hybrid DFT (HSE06) predicts that K₂Sn₂Se₅S (#1) (remark: doubtful: it includes the strain energy of another functional's geometry) has a mixing enthalpy with respect to P-1 KSnS₃ and P-1 KSnSe₃ of 8.313 meV atom⁻¹.
hybrid DFT (HSE06) gives KSnSeS2 (P1) (remark: doubtful: it includes the strain energy of another functional's geometry) a mixing enthalpy with respect to P-1 KSnS₃ and P-1 KSnSe₃ of 8.160 meV atom⁻¹.